Calculated properties

We ran optB86b-vdW on r2SCAN geometries on a Mg-on-Mo substitution (Mg_Mo) in molybdenum disilicide (I4/mmm) (rich limits from the elemental reference phases or the onset of spontaneous vacancy formation, neglecting secondary compound phases) (remark: not checked against measurements; may not be converged with the cell's size) and found that its solution energy (Mo-rich, Mg from bulk Mg) is 3.21 eV and its solution energy (Si-rich, Mg from bulk Mg) is 1.83 eV.
We ran optB86b-vdW on r2SCAN geometries on an In-on-Ni substitution (In_Ni) in dinickel silicide (Pnma) (lowest-energy inequivalent site, rich limits bounded by the elemental phases or spontaneous vacancy formation, competing compounds not considered) (remark: not checked against measurements) and found that its solution energy (Ni-rich, In from bulk In) is 2.99 eV and its solution energy (Si-rich, In from bulk In) is 2.18 eV.
We ran r2SCAN+rVV10 on rescaled r2SCAN geometries on interstitial Cl in NbAl3 (I4/mmm) (most stable site, Cl taken from HCl with release of H2) (remark: not checked against measurements) and found that its solution energy (without zero-point energy) is 6.01 eV and its solution energy (with zero-point energy from r2SCAN) is 6.02 eV.
We ran PBEsol on r2SCAN geometries on Pt interstitial in a-W₆₄B₂₀N₁₆ (initially placed in the largest voids and relaxed, averaged over sites) (remark: not checked against measurements; a learned potential made the glass) and found that its solution energy (against bulk Pt) is 0.25 eV.
When a Nb-on-Si substitution (Nb_Si) in palladium silicide (P-62m) (lowest-energy inequivalent site, rich limits bounded by the elemental phases or spontaneous vacancy formation, competing compounds not considered) is calculated with PBEsol on r2SCAN geometries (remark: not checked against measurements), the solution energy (Pd-rich, Nb from bulk Nb) is -0.01 eV and the solution energy (Si-rich, Nb from bulk Nb) is 2.29 eV.
We ran HSE06 on r2SCAN geometries on a single Ge impurity in porous organosilicate glass (SiCOH) with methyl groups numbering two-thirds of the Si atoms (defect charge +2, EF at mid-gap, mean over cells (lowest-energy site in each)) (remark: not checked against measurements; the glass is a bond-switching model) and found that its solution energy (against a free Ge atom) is 0.44 eV.
When Br at an interstitial site (Brᵢ) in vanadium disilicide (P6₂22) (lowest-energy site, Br kicks out Si and occupies its site, Br coordinated by 5 V and 9 Si, host Si displaced off-lattice, Br referenced to HBr with H₂ as by-product) is calculated with DFT (r2SCAN) (remark: not checked against measurements; the lowest interstitial has a host atom off its site, which may take a high barrier to reach; in the undisturbed crystal it would dissolve less, bind to vacancies much more strongly and perhaps move faster), the solution energy (without zero-point energy) is 8.56 eV and the solution energy (with zero-point energy) is 8.57 eV.
We ran PBEsol on r2SCAN geometries on an extra Ag atom in amorphous Al3O3N (charge -1, Fermi level at mid-gap, mean over cells' lowest sites) (remark: not checked against measurements; a learned potential made the glass) and found that its solution energy (against bulk Ag) is 3.32 eV and its solution energy (against a free Ag atom) is 0.23 eV.
When interstitial C in MoN (Pnma) (most stable site, C taken from CH4 with release of H2) is calculated with PBEsol on rescaled r2SCAN geometries (remark: not checked against measurements; the defect's cell may have distorted, which slightly raises its energy), the solution energy (without zero-point energy) is 4.81 eV and the solution energy (with zero-point energy from r2SCAN) is 4.27 eV.
We ran optB86b-vdW on r2SCAN geometries on a Re-on-Ta substitution (Re_Ta) in tantalum monocarbide (Fm-3m) (rich limits from the elemental reference phases or the onset of spontaneous vacancy formation, neglecting secondary compound phases) (remark: not checked against measurements) and found that its solution energy (Ta-rich, Re from bulk Re) is 2.07 eV and its solution energy (C-rich, Re from bulk Re) is 1.47 eV.
When interstitial Fe in Ti3SiC2 (P63/mmc) is calculated with optB86b-vdW on r2SCAN geometries (remark: not checked against measurements), the solution energy (against bulk Fe) is 0.96 eV.
We ran DFT (r2SCAN) on a Be-on-Si substitution (Be_Si) in iridium monosilicide (Pnma) (remark: not checked against measurements) and found that its solution energy (against bulk Be and bulk Si) is 1.22 eV.
We ran DD-PBE0 on r2SCAN geometries on Co interstitial in a-Y₂Si₂O₇ (defect charge -1, EF at mid-gap, mean over cells (lowest-energy site in each)) (remark: not checked against measurements; a learned potential made the glass; the glass settled further in some cells) and found that its solution energy (against a free Co atom) is 0.83 eV.
We ran DFT (r2SCAN) on a vanadium-on-Ta substitution in tantalum hemicarbide (P-3m1) (remark: not checked against measurements) and found that its solution energy (against bulk V and bulk Ta) is 0.51 eV.
We ran HSE06 on r2SCAN geometries on an extra La atom in amorphous Al3O3N (charge +1, Fermi level at mid-gap, mean over cells' lowest sites) (remark: not checked against measurements; a learned potential made the glass) and found that its solution energy (against a free La atom) is -4.72 eV.
When an In-on-Sc substitution (In_Sc) in ScAl (Pm-3m) is calculated with PBEsol on r2SCAN geometries (remark: not checked against measurements), the solution energy (against bulk In and bulk Sc) is 1.26 eV.